DFT results

Calculations on NaO4I (I41/a) (+1.2% [110] uniaxial strain) with HSE06@PBE yield a calculated minimum direct band gap of 4.020 eV. Calculations on Ti2AlN3 (P-3m1) with LDA yield a DOS near EF (about ±0.2 eV) of 0.265 states/eV per atom. With GGA-PBEsol, we obtain for MoTi2NbN4 (P2/m) (on the lattice of ZrTi2NbN4) an average nearest-neighbor distance of 2.149 Å and a mean distance between the molybdenum site and the 6 closest atoms of 2.214 Å. With GGA-PBE, we obtain for Fe2Ni (I4/mmm) a magnetic moment per atom of 1.87 μ_B/atom.